First-principles data

Calculations on ScRhIr2B in P4/mmm with DFT-r2SCAN yield a mean Bader charge (Sc) of 1.73 e, a mean Bader charge (Rh) of -0.36 e, a mean Bader charge (Ir) of -0.71 e and a mean Bader charge (B) of 0.05 e.
With DFT-r2SCAN, we obtain for Mg4PdCu in I422, No. 97 an energy of formation of -0.31 eV per atom.
With DFT-r2SCAN, we obtain for Sr2NiPdGa4 in Amm2, No. 38 a nearest neighbours (Ni–Ga) of 2.42 Å, a nearest neighbours (Pd–Ga) of 2.59 Å, a nearest neighbours (Sr–Ni) of 3.01 Å and a nearest neighbours (Sr–Pd) of 3.04 Å.
With r²SCAN+rVV10, we obtain for K6EuBr8 in Fm-3m, No. 225 a distance to the next valence band of its spin of 0.00 eV.